Simulation summary

α-cristobalite SiO2(101) with 4.9 single silanols per nm², O atom (in C4H10AlO4; bonded to 2 O) of the adsorbed product of the step O-AlMe(OiPr)* + O3 → O-AlMe(OCMe2-OOOH)* (earlier: AlMe2(OiPr) monomer binds at O-H and loses Me as CH4), coverage 0.61 per nm² by r2SCAN ΔSCF on r2SCAN+rVV10 geometries (remark: its lab check passed, but had no case like this; the product may have lower forms; less sure, as electrons probably drifted into a level that the hole pulls down) => BE(O 1s) relative to E$_{vac}$ of the surface prior to adsorption (single-line experimental calibration) 540.29 eV, ΔBE(O 1s) vs. the substrate peak 2.32 eV, O 1s XPS shift due to final-state effects, measured from the substrate's own peak -0.32 eV